First-principles data

optB88-vdW//rev-vdW-DF2 gives the reaction SiHCl3* → SiCl3* + H* on Si-terminated CoSi2(111) precovered with 6.3 CH2CHCH2 per nm² (supercell area of 1.12 nm²) (remark: the same calculation in rev-vdW-DF2 missed its lab check on clean surfaces' barriers; the barrier may be too high, as the path starts above the reactants' lowest state; the surface itself rearranges; the layer rearranges into a higher form than its reference, and a lower one may exist; the search may have missed a lower arrangement of the layer; the barrier may be too low, as DFT didn't follow the whole path) a transition-state energy referenced to the vapour-phase reactant of 1.47 eV. r²SCAN gives La on Al's site in ScAl in Pm-3m (rich limits set by the pure elements or spontaneous vacancies, ignoring other compounds) (remark: not checked against measurements; may not be converged with the cell's size) a dissolution energy of La from bulk La (Sc-rich) of 1.82 eV and a dissolution energy of La from bulk La (Al-rich) of 2.80 eV. r²SCAN+rVV10 gives one Co atom adsorbed on two Nb monolayers grown pseudomorphically on Mo(110) (remark: not checked against measurements; functionals disagree on its spin; the added element's arrangement is assumed) a minimum activation energy for surface diffusion by hopping of 0.256 eV. GGA-PBEsol gives an unsupported nanowire of diameter 1.74 nm with its axis along [110], made of cubic AlCo in Pm-3m, No. 221 (wire stoichiometry Al42Co42, 84 atoms in the 1D unit cell) (remark: not checked against measurements) an energy ΔE above the bulk crystalline phase (T = 0 K) of 0.476 eV/atom and an excess energy normalized by the nominal surface area at 0 K of 2.94 J m⁻². BEEF-vdW on rev-vdW-DF2 geometries predicts that an ordered monolayer of the carboxylic acid C3H6O2 (R-COOH → RCOO* + H*, R = ethyl, H* on a surface anion) on bare GaN(10-10) (2.43 molecules per nm², 2 per cell) (remark: this kind of calculation missed its lab check; such changes were mostly too negative) has a WF shift vs. uncoated substrate (flat-band vacuum-level step) of -1.28 eV. LAK on r²SCAN geometries predicts that an O atom (bonded to 1 Ga and 3 Zn at 1.87 to 2.19 Å) in amorphous In-Ga-Zn oxide (In:Ga:Zn = 1:3:2) (defect-free, quenched sample 8) (remark: such values missed their lab check; a learned potential made the glass) has a NQCC C_Q for ¹⁷O of -3.03 MHz. PW6B95-D3(BJ)//ωB97X-D3(BJ) gives the reactant complex of the gas-phase oxidative addition Rh(EtCp)(CO) + PH3 → RhH(EtCp)(PH2)(CO) (spin multiplicity 1) (remark: not checked against measurements) a ΔH(298 K) relative to separated reactants of -184.4 kJ mol⁻¹. DD-PBE0 on HSE06 geometries predicts that substitutional Os on the Ga site (OsGa) in β-Ga2O3 (charge +2, spin 3/2, on the Ga site with 6 O at a mean 2.00 Å, about Cs symmetry, nucleus: Os with 6 O at 1.92 to 2.00 Å, part of the defect and with the most spin) (remark: transition-metal guests' couplings missed their lab check; the orbital term is left out, and may be large; the isotropic part lacks core polarization) has a b(¹⁸⁹Os) (with A∥ = a + 2b) of 1.72 MHz.